DFT results

RbLiMgO2 (C2/m); r²SCAN; me* 0.42 m₀
Al2BN2P (Imm2); GGA-PBEsol; me* 0.32 m₀
ordered Mg0.25Cd0.25Zn0.5Te0.25S0.75 (Cm); PBEsol+D3(BJ); me* 0.15 m₀
ordered CdS0.2Se0.8 (R3m); r²SCAN-L; me* 0.09 m₀